RPBE//rev-vdW-DF2 run on bond-breaking step that turns adsorbed CHNH2 into adsorbed CNH2 plus hydrogen adatom on Co/Si-terminated CoSi(100) finished: activation barrier from the adsorbed reactant = 0.86 eV
rev-vdW-DF2 run on reaction Mo(CH2CHCH2)Cp(CO)2* → Mo(CH2CHCH2)(CO)2* + (Cp)* on Mo(110) precovered with 4.6 H per nm², A = 1.75 nm² (remark: this method missed its lab check on clean surfaces' barriers; a bond is so stretched that an adsorbate may be little more than its pieces; an adsorbed state may be short-lived; DFT didn't follow the whole path) finished: activation barrier from the adsorbed reactant = 1.91 eV
rev-vdW-DF2 run on loss of one I atom from adsorbed SiHI3 to the surface, forming SiHI2* and I*, on Si-terminated TaSi2(10-12) (remark: this method missed its lab check) finished: activation barrier from the adsorbed reactant = 0.17 eV, energy of the transition state relative to the gas-phase reactant = -0.51 eV
r2SCAN+rVV10//rev-vdW-DF2 run on CH3C(O)CHC(CH2)O detachment on Ni/Si-terminated NiSi(111) (Ni(CH3C(O)CHC(CH2)O)(acac) → Ni(acac) + CH3C(O)CHC(CH2)O, all species adsorbed), acac: acetylacetonate (remark: the same calculation in rev-vdW-DF2 missed its lab check; close to its periodic image, so may depend on the cell's size; the surface itself rearranges; the barrier may be too low, as DFT didn't follow the whole path) finished: activation barrier from the adsorbed reactant = 0.63 eV
r2SCAN+rVV10//rev-vdW-DF2 run on Ti(C2H5)F3(ads) → Ti(C2H4)F3(ads) + H(ads) on Al-terminated γ-TiAl(110) (remark: the same calculation in rev-vdW-DF2 missed its lab check; the barrier may be too low, as DFT didn't follow the whole path; the slab's lower magnetic state isn't used) finished: activation barrier from the adsorbed reactant = 0.80 eV
optB88-vdW//rev-vdW-DF2 run on loss of one I atom from adsorbed SiCl3I to the surface, forming SiCl3* and I*, on Si-terminated Mo3Si(110) (remark: the same calculation in rev-vdW-DF2 missed its lab check; an adsorbed state has a lower form, perhaps behind a barrier; DFT didn't follow the whole path) finished: activation barrier from the adsorbed reactant = 0.12 eV
optB88-vdW//rev-vdW-DF2 run on RuCl(CO)* → RuCl* + CO* on Ru/Si-terminated RuSi(110) with the CsCl structure (remark: the same calculation in rev-vdW-DF2 missed its lab check) finished: activation barrier from the adsorbed reactant = 0.83 eV
r2SCAN+rVV10//rev-vdW-DF2 run on conversion of cyclo[CCH2CCHCHCHCHCH]* to cyclo[CCCH2CCHCHCHCH]* + H* over PtSi(011) (Si-terminated, axes chosen so that b < a < c) (remark: the same calculation in rev-vdW-DF2 missed its lab check) finished: activation barrier from the adsorbed reactant = 1.27 eV